DFT results

formula; symmetry; functional; DOS within ~0.4 eV of EF [states/eV per atom]
Nb3W5; No. 229; HSE03; 0.467